Compound	Space group	System	Functional	Remark	Result
Pd2PtLa2 (001) surface	Immm	film 4.0 angstroms in thickness	HSE12s+SOC	-	WF 2.49 eV
Bi2BaLi4 (11-20) surface	R-3m	film 12.1 angstroms in thickness	r²SCAN+D3(BJ)	-	E_vac − E_VBM 3.85 eV
ScGe	Pnma	(001) surface, 8.1 Å film	WC	doubtful: it includes the strain energy of another functional's geometry	surface energy γ 1.84 J/m²
BiZnTi (100) surface	I4/mmm	film 12.5 angstroms in thickness	r²SCAN+SOC	-	WF 3.93 eV
PbCd3S3Se	Cm	neutral Pb vacancy (next to 2 S and 2 Se), 32-atom cell	DFT-PBEsol	-	average outward displacement of the defect's nearest neighbors -0.348 Å; maximum change in position of a host atom 0.670 Å
hexagonal InN	-	indium-site cobalt, 1 out of 18	DFT (r2SCAN)	-	net spin magnetisation per cell 4.075 Bohr magnetons; largest local spin magnetic moment μ_spin 2.813 Bohr magnetons
TiTa3Mn8	P3m1	-	DFT-PBEsol	-	density of states within about 0.4 eV of the Fermi energy 1.397 states/eV per atom; near-EF spin polarization 0.31 %; largest local spin magnetic moment μ_spin 0.161 Bohr magnetons
ZrHf3O	Pm-3m	oxygen-site nitrogen, 1 out of 8	DFT (LDA)	doubtful: it includes the strain energy of another functional's geometry	substitutional energy 1.66 eV
NaHS	R3m	Sb substituting for S, 1 in 12	PET-OMat-S (machine-learned potential)	-	substitutional energy 3.09 eV
Ru5Cr8 (10-11) surface	R-3m	film 3.9 angstroms in thickness	mBEEF	doubtful: it includes the strain energy of another functional's geometry	surface energy γ 2.86 J/m²
HfZrTi4N6	P3m1	F substituting for N (site 2 of 6), 1 in 24	DFT (r2SCAN)	-	density of states within about 0.4 eV of the Fermi energy 0.399 states/eV per atom
Nb2B3	Cmcm	-	vdW-DF-C09	-	density of states within about 0.2 eV of the Fermi energy 0.283 states/eV per atom